Simulation summary

* gas-phase dissociative ionization e⁻ + MeCN → CMe + N⁺ + 2 e⁻, parent molecule: acetonitrile: PBE0-D3(BJ)//ωB97X-D3(BJ) thermodynamic energy threshold E_thr at 0 K 23.87 eV
* thermal ALD of Ru on Ru(0001) from Ru3(CO)12, then CH3OH, doses: 10 Pa for 2 s then 100 Pa for 10 s, with 5 s purges: a mean-field microkinetic model on r2SCAN+rVV10//rev-vdW-DF2 (worse than guessing on published processes) (remark: this model missed its lab check; the model has no sink for the precursor's carbon, so any that stays limits growth; no growth of Ru, with solid C favoured; that may be false, as this functional puts deposition too far uphill) net Ru atom uptake per ALD cycle at 100 °C 0.15 atoms/nm²
* P42/nmc tetragonal modification of Hf0.5Zr0.5O2, Hf16Zr16O64 SQS supercell, one configuration, matched to the polar phase's (101) plane at 0% biaxial strain, own lowest-energy orientation: DFT-PBEsol (remark: not checked against measurements) average high-frequency dielectric constant ε∞ 5.38
* non-crystalline In-Zn oxide of metal composition In:Zn = 1:5, O atom (bonded to 4 Zn; 2.79 Å from the defect) at an O vacancy holding one H (charge -1; as H on metal; the missing O was bonded to 4 Zn; nearest metals Zn at 1.8 Å, Zn at 1.9 Å, Zn at 2.2 Å, Zn at 2.8 Å and Zn at 3.4 Å): DFT (r2SCAN) (remark: such values missed their lab check; a learned potential made the glass; it may ionize in a larger cell; metals trap two of the electrons, and in HSE06 such forms are almost never as stable as charge +1) ¹⁷O QCC (C_Q) -1.80 MHz, quadrupolar asymmetry parameter ηQ 0.39
* SiO2/Si(001), Si dangling bond (backed by three Si, a model of the Pb1 centre) with added S near the interface, z = 0.7 Å into Si, with z = 0 at interface 2: hybrid DFT (HSE06) (remark: one site in one model; the site was built around H, so may be tight; a lower structure may be missing; the passivant also bonds to other atoms; not checked against measurements) energy released on binding a free S atom, with the defect in charge state +1 both before and after 3.50 eV, energy released on binding a free S atom, with the defect in charge state 0 both before and after 3.24 eV, sulfur binding energy referenced to the free atom for a Fermi level at the silicon valence band edge (positive when bound) 3.35 eV, E_bind (isolated S atom reference, EF = EV + Eg/2 of Si, > 0 if bound) 3.24 eV
* TiO2 anatase, (001) thin film, +2% in-plane biaxial strain, I41/amd, ideal anatase setting with a ≤ b, single domain, clamped cell, 0 K: DFT (LDA) (remark: the same calculation in r2SCAN+rVV10 missed its lab check) mean static relative permittivity 70.3, static dielectric constant εs normal to the film plane 26.4, static dielectric tensor component εaa 92.2, static dielectric tensor component εbb 92.2, total (ionic + electronic) dielectric constant in the c direction 26.4
* Rh (335) surface (space group Fm-3m, no. 225), miscut from (111), without reconstruction: DFT-PBEsol (remark: not checked against measurements) surface formation energy 2.75 J/m2
* amorphous In-Ga-Zn oxide (In:Ga:Zn = 5:1:6), O atom (bonded to 1 In and 3 Zn; 3.38 Å from the defect) at an O vacancy (charge +2; the missing O was bonded to 1 In, 1 Ga and 2 Zn; nearest metals In at 2.2 Å, Zn at 2.6 Å, Zn at 2.8 Å, Ga at 2.9 Å and Zn at 3.0 Å): LAK on r2SCAN geometries (remark: such values missed their lab check; a learned potential made the glass; the structure isn't a minimum in HSE06) ¹⁷O QCC (C_Q) 1.75 MHz
* gaseous InMe2(CH2Ph), name: (benzyl)dimethylindium: ωB97M-V//ωB97X-D3(BJ) cation relaxation energy (E_relaxed − E_neutral geometry) -0.74 eV
* surface reaction CHNHC_ads → CHNC_ads + H_ads on single-crystal Ir(111): RPBE//rev-vdW-DF2 reaction barrier measured from the adsorbed reactant 1.53 eV
* clean Si0.5Ge0.5(100)-p(2×2) with buckled dimers, C atom (in C4H10Al; bonded to 2 H, C and Al; one of 2 alike) of reacted AlEt3 (split into C4H10Al (on Ge) and C2H5 (on Si)), adsorbed at a surface density of 0.82 × 10¹⁴ per cm²: r2SCAN ΔSCF on r2SCAN+rVV10 geometries (remark: not checked against measurements; one random arrangement of the alloy; other products may be lower) XPS chemical shift of C 1s with respect to C bound to 2 H, C and Al in gaseous triethylaluminium -0.83 eV, initial-state part of the C 1s shift (relative to C bonded to 2 H, C and Al in gaseous AlEt3) 0.89 eV, final-state (screening) part of the C 1s shift (relative to C bonded to 2 H, C and Al in gaseous AlEt3) -1.72 eV
* gas-phase reaction SiPh(OMe)3 → SiPh(OMe)2 + OMe: a collision-limit estimate on ωB97M(2)//PBE0-D3(BJ) (remark: not checked against measurements) upper-limit estimate of log10(k∞ / s⁻¹) at T = 200 °C -37.5, upper-limit estimate of log10(k∞ / s⁻¹) at T = 300 °C -27.6, upper-limit estimate of log10(k∞ / s⁻¹) at T = 400 °C -20.6
* Co(CO)3 + N2O → CoO(CO)3 + N2 (O transfer, gas phase): PW6B95-D3(BJ)//ωB97X-D3(BJ) (remark: the same calculation in ωB97M-V missed its lab check on activation energies; spin-contaminated) transition-state enthalpy at 298 K (relative to the separated reactants, doublet path, step 2 of 2) 84.0 kJ/mol
* gas-phase dissociation BF3(py) → BF3 + pyridine, py: pyridine: ωB97M-V//ωB97X-D3(BJ) (remark: not checked against measurements) energy required to break the bond at T = 0 K 1.00 eV
* amorphous In-Ga oxide (In:Ga = 1:1), In atom (bonded to 5 O; 3.58 Å from the defect) at an O vacancy (charge 0; the missing O was bonded to 3 Ga; nearest metals Ga at 1.5 Å, Ga at 1.7 Å, Ga at 2.5 Å, In at 3.0 Å and Ga at 3.3 Å): DFT (r2SCAN) (remark: such values missed their lab check, which had only other elements; a learned potential made the glass) indium-115 quadrupolar coupling C_Q 71 MHz, quadrupolar asymmetry parameter ηQ 0.79
* ligand exchange [Ge(OH)6]²⁻ + H4SiO4 → [Ge(H2SiO4)(OH)4]²⁻ + 2 H2O in water, ligand, in any protonation state: silicate: PBE0-D3(BJ)/SMD//B3LYP-D4 with no outer waters (remark: not checked against measurements, and ωB97M-V/SMD's mean absolute error on binding constants is 8.1 log units) log10(Keq) at T = 25 °C 7.5
* stepped Mo(321) with one Mo atom at a depth of 4.0 Å replaced by Ta: BEEF-vdW on rescaled rev-vdW-DF2 geometries (remark: the same calculation in rev-vdW-DF2 missed its lab check on pure metals) Ta-for-Mo substitution energy vs. solid tantalum and molybdenum -0.50 eV
* Al substituting for Ru at the Σ9 (221)[1-10] symmetric tilt grain boundary in CsCl-type RuAl, 1.25 solute atoms per nm²: DFT (r2SCAN) shortest Al–Ru interatomic distance 2.45 Å, nearest-neighbour Al–Al spacing (minimum) 2.53 Å, net atomic charge of the Al solute from Bader analysis 1.48 e, change in grain boundary normal expansion with respect to the clean boundary 0.06 Å
* clean Si(001)-2×1, reaction SiH4(g) → SiH3* + H* (dissociative adsorption; SiH3 goes to the P atom and H to the Si atom) at the two atoms of one dimer (bare Si and bare P), 2.36 nm² cell: r2SCAN+rVV10 (remark: this method missed its lab check on barriers) barrier height referenced to the adsorbed state 0.24 eV, apparent barrier referenced to separated reactants 0.15 eV, reverse reaction barrier 1.70 eV, ΔE‡_overall, largest rise from any state to a subsequent one 0.24 eV
* amorphous indium gallium zinc oxide with an atomic ratio of In:Ga:Zn = 2:3:1, Zn atom (neighbours O at 1.91, 1.96, 2.03 and 2.07 Å; nearest metal Ga at 2.98 Å), defect-free, melt-quenched sample 1: r2SCAN ΔSCF (remark: not checked against measurements; a learned potential made the glass) ΔEB(Zn 2p) with respect to the pristine-film Zn average 0.41 eV
* B2 AlNi (space group Pm-3m, no. 221), P replacing Ni: RPBE (remark: not checked against measurements) principal value of the isotropic elastic dipole tensor, P (positive = expansive) 4.8 eV
* gas-phase reaction TaBr5 + H2O → TaBr4(OH) + HBr: transition-state theory on PBE0-D3(BJ) (remark: not checked against measurements; the barrier from the reactants' complex may be much higher) log10(k_obs/s⁻¹) under pseudo-first-order conditions, 100 Pa co-reactant, 200 °C 1.3, log10(k_obs/s⁻¹) under pseudo-first-order conditions, 100 Pa co-reactant, 300 °C 1.6, log10(k_obs/s⁻¹) under pseudo-first-order conditions, 100 Pa co-reactant, 400 °C 1.8
* (101) surface of α-cristobalite SiO2 with 4.9 Q³ silanols/nm², band of the antisymmetric Zr-Cl stretch of Cl bonded to Zr (one mode per cell) at the reacting site after the step Hf-O-H* + ZrCl4 → Hf-O-ZrCl3* + HCl (earlier: HfCl4 binds at O-H and loses Cl as HCl, then H2O replaces the grafted group's Cl with OH, releasing HCl (three times)), 1.6 nm² supercell: rev-vdW-DF2 (remark: the product may have lower forms) average interatomic distance in the bonds that stretch 2.355 Å
* gaseous Mg(thd), name: (2,2,6,6-tetramethyl-3,5-heptanedionato)magnesium: binary-encounter-Bethe (BEB) theory on Hartree-Fock orbitals with an ωB97M-V threshold (remark: not checked against measurements) maximum total electron ionization cross section σ_max 31.1 Å², energy of the electron-impact ionisation cross-section maximum 76 eV
* fluorine-terminated bixbyite-type In2O3(111) with a F surface density of 3.4 nm⁻², ligand transfer F* + Sn(acac)2 → acac* + SnF(acac), which hands acac to a top In atom (originally bonded to 3 O and 3 F), surface unit cell of 1.78 nm²: HSE06-D3(BJ)//r2SCAN+rVV10 (remark: r2SCAN+rVV10 missed its lab check on barriers; a higher saddle may lie on the way; a lower path may exist; the barrier may be largely the molecule's release from another site; the product has a lower form) Ea,overall (largest rise from any state to a later one, incl. desorption) 1.92 eV
* gas-phase abstraction Co(tmeda)Cl2 + H → Co(tmeda)Cl + HCl, tmeda: tetramethylethylenediamine: transition-state theory with Eckart tunneling on PW6B95-D3(BJ)//ωB97X-D3(BJ) (remark: not checked against measurements; in ωB97M-V at 300 °C it's limited by collisions, so only an upper bound; overstated, as the saddle lies below the reactants) log₁₀ of the second-order rate constant (cm³ molecule⁻¹ s⁻¹) in the infinite-pressure limit at 100 °C -8.7, log₁₀ of the second-order rate constant (cm³ molecule⁻¹ s⁻¹) in the infinite-pressure limit at 200 °C -8.6, log₁₀ of the second-order rate constant (cm³ molecule⁻¹ s⁻¹) in the infinite-pressure limit at 300 °C -8.6, log₁₀ of the second-order rate constant (cm³ molecule⁻¹ s⁻¹) in the infinite-pressure limit at 400 °C -8.6
* amorphous InGaZnO4 with a low mass density of 5.53 g cm⁻³, Zn atom (bonded to 4 O; 3.61 Å from the defect) at an O vacancy (charge +2; the missing O was bonded to 2 In and 1 Ga; nearest metals In at 2.1 Å, In at 2.5 Å, Ga at 2.6 Å, Ga at 3.2 Å and Zn at 3.6 Å): DFT (r2SCAN) (remark: such values missed their lab check; a learned potential made the glass; includes a lasting rearrangement of the glass) zinc-67 quadrupolar coupling C_Q -12.7 MHz, quadrupolar asymmetry parameter ηQ 0.62
* intermediate in the aqueous cleavage of the Si-Si bond of Si(OH)2-Si on an edge of a ten-atom cage cut from silicon and capped with H, as on a (100) face (a cluster model of silicon) by water, 3 further explicit waters, in pure water, direct path with no adduct; at this point: with the bond broken and a new group on the center: ωB97M-V/SMD//B3LYP-D4 IAO partial charge of the central Si 1.58 e, IAO atomic charge on the departing Si atom -0.38 e
* zinc-blende SiC, B–B complex (B(Si)–B(Si)), lowest-energy structure taken separately for each charge: hybrid DFT (HSE06) (remark: it may have changed its form; a charge isn't stable at this strain; not checked against measurements) (0/-1) transition level above the valence band maximum under -2% biaxial (001) in-plane strain, for the lowest-energy orientation 1.113 eV
* W-doped m-HfO2 (space group P21/c), 6.25% W and 3.12% charge-compensating vacancies on the cation sites, stress-free, Hf29W2O64 SQS supercell, one configuration: DFT (r2SCAN) εr^S (static, mean) 18.5, smallest eigenvalue of the static εr tensor at zero strain change 15.9, median principal value of the static relative permittivity tensor, constant strain 19.3, largest eigenvalue of the static dielectric tensor at fixed strain 20.2
* the gas-phase dissociative electron attachment e⁻ + Si(OMe)2(OtBu) → Si(OMe)2 + OtBu⁻: r2SCAN-D4//ωB97X-D3(BJ) (remark: not checked against measurements) thermodynamic energy threshold E_thr at 0 K 1.28 eV
* w-ZnO:Ca with Ca at 25% of cation sites, single-domain (0001) epitaxial film, 0% biaxial strain, alloy modeled by one Zn36Ca12O48 SQS: DFT-PBEsol (remark: the same calculation in r2SCAN+rVV10 missed its lab check) piezoelectric charge constant d33,f of a clamped film, perpendicular to the film plane 12.79 pm/V